Mg2ScSn in #123
functional: r²SCAN
E_f: -0.40 eV/atom

Ba2FeMgO6 in #225
functional: r2SCAN+U
E_f: -2.27 eV/atom

BaPdPtGe2 in I-4m2
functional: r²SCAN
E_f: -0.74 eV/atom

AgCl8Hg2Tl in #2
functional: r2SCAN+rVV10
E_f: -0.82 eV/atom

PaOsSn in P-62m
functional: r²SCAN
E_f: -0.45 eV/atom

In3S4 in #166
functional: r2SCAN+rVV10
E_f: -0.71 eV/atom

IrLa2Rh3 in #166
functional: r²SCAN
E_f: -0.75 eV/atom

CrV5W4 in #123
functional: r²SCAN
E_f: -0.04 eV/atom

Ba3MgSn2 in #72
functional: r²SCAN
E_f: -0.65 eV/atom

C9H17NO2 in #2
functional: r2SCAN+rVV10
E_f: -0.31 eV/atom

GeMgNi in #139
functional: r²SCAN
E_f: -0.33 eV/atom

Ag2Au9Ga in #123
functional: r²SCAN
E_f: -0.05 eV/atom

Cl2F3Os in #2
functional: r2SCAN+rVV10
E_f: -1.41 eV/atom

Cu2Ni9Zn in #123
functional: r²SCAN
E_f: 0.00 eV/atom

LuO4Ta in #14
functional: r²SCAN
E_f: -3.50 eV/atom

BaCl8Fe2K in #2
functional: r2SCAN+U+rVV10
E_f: -1.71 eV/atom